Computed values

- Mn₂GeTe₄ (I4̄2m): PBEsol D_calc 5.551 g/cc, mean NN distance 2.626 Å, unit-cell edge length a 5.884 Å, c-axis lattice parameter 11.97 Å, average nearest-neighbor distance at the 3-coordinate Te site 2.627 Å
- NbPd2Zn3 (P4mm): r²SCAN D_calc 9.456 g/cc, mean NN distance 2.646 Å, unit-cell edge length a 2.881 Å, c-axis lattice parameter 10.62 Å, average nearest-neighbor distance at the 14-coordinate Nb site 2.954 Å
- TiPd (P4/nmm): r²SCAN D_calc 8.156 g/cc, mean NN distance 2.611 Å, unit-cell edge length a 3.220 Å, c-axis lattice parameter 6.061 Å, average nearest-neighbor distance at the 14-coordinate Ti site 2.924 Å
- AgPSe (Pnma): r²SCAN D_calc 5.290 g/cc, mean NN distance 2.295 Å, unit-cell edge length a 12.42 Å, b-axis length 3.662 Å, c-axis lattice parameter 6.015 Å, average nearest-neighbor distance at the 4-coordinate P site 2.324 Å